CsRbAu2H6 [I-4m2] / DFT-HSE06 (remark: doubtful: it includes the strain energy of another functional's geometry) / mixing energy relative to CsAuH3 and RbAuH3 in the I4/mmm structure 3.649 meV/atom